With r²SCAN, we obtain for O on C's site near the interface of SiO2 on the polar faces of 4H-SiC (0.1 Å into the amorphous SiO2 from interface 2, the C face, (000-1), of 4H-SiC against SiO2, at a site bonded to 4 Si, Fermi level at the VBM of 4H-SiC, against O2 molecules and graphite) (remark: one site in one model; not checked against measurements) a defect formation energy in charge state +2 of -3.19 eV, a defect formation energy in charge state +1 of -1.90 eV and a defect formation energy in charge state 0 of -0.42 eV.
With ωB97M-V/SMD//B3LYP-D4 with 12 explicit outer waters, we obtain for aqueous [WF2(OH)2(H2O)2] (octahedral, triplet) a sum of IAO charges on the outer-shell water molecules of 0.14 e.
Calculations on the band of the antisymmetric N-H stretch of NH2 bonded to two Ru (2 modes per cell) at the reacting site after the step N2H4 → NH2* + NH2* (N2H4 dissociates at its N-N bond) on clean Ru(0001) surface (cell area 1.0 nm²) with r2SCAN+rVV10 (remark: not checked against measurements; the product may have lower forms) yield an IR intensity per cell with the field normal to the surface of 0.0 km/mol.
Calculations on an As dangling bond (backed by two Ga and one In) with O in place of the As near the interface of Al2O3 on In0.5Ga0.5As(110) (lower In0.5Ga0.5As (110) face against Al2O3, interface 2, 1.0 Å into In0.5Ga0.5As) with HSE06 (remark: one site in one model; one charge is only metastable; the defect moves or rebonds away from this site; a nearby site is lower; a lower state of another sort isn't counted; includes a wider rearrangement of the stack; this method missed its lab check) yield an ε(0/-1) − E_VBM, In0.5Ga0.5As of 1.11 eV.
Calculations on the etch step (*Ge)SiI3 + HCl(g) → *GeH + SiI3Cl(g) (HCl breaking the last Si-Ge back bond) on Ge(111) with a monolayer of H (one on each outermost Ge atom) (1.25 nm² surface cell) with transition-state theory on r2SCAN+rVV10 (remark: this method missed its lab check on barriers) yield a log₁₀ of the barrier-crossing rate (s⁻¹ per free site) from the gas phase at 25 °C and 1 Torr of -26.5, a log₁₀ of the barrier-crossing rate (s⁻¹ per free site) from the gas phase at 250 °C and 1 Torr of -13.8, a log₁₀ of the barrier-crossing rate (s⁻¹ per free site) from the gas phase at 600 °C and 1 Torr of -6.9, a log10(k/s⁻¹) for barrier crossing from the adsorbed state at 25 °C of -20.9 and a log10(k/s⁻¹) for barrier crossing from the adsorbed state at 250 °C of -6.9.
With r2SCAN + defect scattering theory, we obtain for interstitial N next to a vacancy of Zr in Zr3Al in Pm-3m (remark: not checked against measurements) a dρ_0/dc (c → 0) of 50.8 μΩ cm per at.%.
Calculations on the reaction H(g) + CH3* → CH4(g) (abstraction by a radical) at a surface Si atom on otherwise H-passivated 4H-SiC(11-20) (next to an H-covered C atom, in-plane cell area 1.07 nm²) with transition-state theory on HSE06-D3(BJ)//r2SCAN+rVV10 with a CCSD(T) cluster correction (remark: r2SCAN+rVV10 missed its lab check on barriers) yield a log10 r (r in s⁻¹ per free site), from the gas phase at 1 Torr and 1100 °C of 1.2, a log10 r (r in s⁻¹ per free site), from the gas phase at 1 Torr and 1350 °C of 1.8 and a log10 r (r in s⁻¹ per free site), from the gas phase at 1 Torr and 1600 °C of 2.3.
With PBEsol, we obtain for an ordered alloy with P substituting for 1 of 16 W atoms in W in Im-3m, No. 229 (neutral W15P supercell, space group Pm-3m, uniaxial tension along [100], transverse stresses relaxed) a tensile Cauchy stress σ at a strain of 15% of 23.4 GPa.
Calculations on the reaction Ti(CH3)Cl3(g) + SiHCl3(g) → Ti(SiCl3)(CH3)Cl2(g) + HCl(g) with CCSD(T)//ωB97X-D3(BJ) (remark: not checked against measurements; its basis overbinds saddles with such heavy atoms, so the barrier is probably too low) yield an activation enthalpy ΔH‡ at 298 K for the singlet pathway from isolated reactants of 194.8 kJ mol⁻¹.
Calculations on SiH3Cl adsorbed on Si-terminated TaSi2(10-12) precovered with 6.5 I per nm² (1.53 nm² cell) with optB88-vdW//rev-vdW-DF2 (remark: a rough estimate, and no saddle; the path's top lies elsewhere) yield an energy required to push the molecule through the adsorbed layer, relative to the gas of 1.44 eV.
With RPBE, we obtain for Ir at the Σ19 (116)[1-10] STGB in bcc Mo (1 solute atom per 0.61 nm²) (remark: the same calculation in r2SCAN missed its lab check) a min E_seg vs. substitutional solute in bulk Mo (E_seg < 0: segregation favored) of -1.52 eV.
With HSE06, we obtain for the Li–Fe complex (Li_Ga–Fe_Ga) in hexagonal GaN (ground-state structure at each charge state q) (remark: the spin is unsure; not checked against measurements) a relaxation volume ΔV_rel of the 0 charge state of 2.7 Å3, a rate of change of formation energy with (001) in-plane biaxial tensile strain at charge 0 of -70 meV/%, a dE_f/dε for uniaxial stress ∥ [100] (ε > 0 in tension, q = 0, min. over orientations) of -34 meV/% and a strain sensitivity of the defect formation energy under [100] uniaxial tensile stress, signed maximum over orientations (q = 0) of -18 meV/%.
Calculations on an O atom (bonded to 2 Ga and 1 Zn; 3.56 Å from the defect) at an O vacancy holding two H (charge +2; as one H on metal and a hydroxyl; the missing O was bonded to 1 Ga and 3 Zn; nearest metals Ga at 1.6 Å, Zn at 2.1 Å, Zn at 2.1 Å, Zn at 2.6 Å and In at 3.4 Å) in amorphous phase of In-Ga-Zn-O with 1:3:6 cation stoichiometry with HSE06 on r2SCAN geometries (remark: such values missed their lab check; a learned potential made the glass) yield a C_Q (e²qQ/h) of ¹⁷O of 4.70 MHz.
Calculations on the reaction Ni(iPr-amd)2* → Ni(iPr-amd)* + iPr-amd* on Al/Ni-terminated NiAl(110) precovered with 4.9 C2H5 per nm² (1.64 nm² cell, iPr-amd: N,N'-diisopropylacetamidinate) with RPBE//rev-vdW-DF2 (remark: the barrier may be too high, as the path starts above the reactants' lowest state; the clean surface was searched harder than the layer; it binds differently on the clean surface) yield a difference in gas-referenced transition-state energy between the covered and clean surfaces (covered − clean) of 3.44 eV.
With PBEsol + Kubo-Greenwood, we obtain for randomly distributed C interstitials in CoAl in Pm-3m, No. 221 (defect-to-lattice-site ratio 11.8:100, initial spin moments aligned parallel, no thermal displacements, directional average, majority and minority spin channels as parallel resistors) (remark: not checked against measurements; spin mixing could raise it; a cell changed shape, which a film might not allow; not fully relaxed) a residual resistivity ρ0 of 168 μΩ-cm and a specific residual resistivity of the defects ρ0/c of 14 μΩ cm per % of sites.
With optB86b-vdW on r2SCAN geometries, we obtain for Cr migration by the interstitial mechanism in Ni3Si in Pm-3m a local magnetic moment on Cr in the transition state of 0.8 μ_B.